Q: What does r2SCAN meta-GGA give for interstitial H at the Si-core 90° Lomer dislocation in SiC [No. 216] (Burgers vector 1/2⟨110⟩, line along ⟨110⟩, glide plane (001), core structure: 5/7 ring, one defect per 12.3 Å of line) (remark: not checked against measurements; the crystal between the cell's cores is strongly sheared)?
A: The transition level above the bulk valence band (+1/0, at the core) is 1.45 eV and the transition level above the bulk valence band (+1/-1, in the bulk) is 1.30 eV.

Task: estimate the r2SCAN meta-GGA result for Ti on Ga's site at the threading edge (a-type) dislocation in GaN [P63mc] (Burgers vector 1/3⟨11-20⟩, line along [0001], glide plane (1-100), core structure: 5/7 ring, one defect per 10.4 Å of line) (remark: not checked against measurements).
Answer: transition level above the bulk valence band (0/-1, at the core) 1.78 eV

Q: What does r2SCAN meta-GGA give for substitutional P on the Ga site at the As-core 90° Shockley partial in GaAs [No. 216] (Burgers vector 1/6⟨112⟩, line along ⟨110⟩, glide plane (111), core structure: glide set, with the double-period reconstruction, one defect per 16.0 Å of line) (remark: not checked against measurements)?
A: The transition level above the bulk valence band (+2/+1, in the bulk) is 0.45 eV and the transition level above the bulk valence band (+1/0, in the bulk) is 0.73 eV.

Task: estimate the r2SCAN meta-GGA result for copper interstitial at the 30° Shockley partial in Si [No. 227] (Burgers vector 1/6⟨112⟩, line along ⟨110⟩, glide plane (111), core structure: glide set, with its core atoms paired along the line, one defect per 15.4 Å of line) (remark: not checked against measurements).
Answer: transition level above the bulk valence band (+1/0, at the core) 0.63 eV and transition level above the bulk valence band (+1/0, in the bulk) 0.66 eV

Q: What does r2SCAN meta-GGA give for Mg replacing Al at a screw-type threading dislocation with a c-type Burgers vector in AlN [No. 186] ([0001] Burgers vector, [0001] line, energetically preferred core among those found, defect–defect distance along the line 10.0 Å) (remark: not checked against measurements)?
A: The transition level above the bulk valence band (0/-1, at the core) is 1.63 eV and the transition level above the bulk valence band (0/-1, in the bulk) is 0.30 eV.

Task: estimate the r2SCAN meta-GGA result for substitutional Co on the Ge site at the 30° Shockley partial dislocation in Ge [No. 227] (Burgers vector 1/6⟨112⟩, line along ⟨110⟩, glide plane (111), core structure: glide set, with its core atoms paired along the line, one defect per 16.1 Å of line) (remark: not checked against measurements).
Answer: transition level above the bulk valence band (0/-1, in the bulk) 0.12 eV and transition level above the bulk valence band (-1/-2, in the bulk) 0.24 eV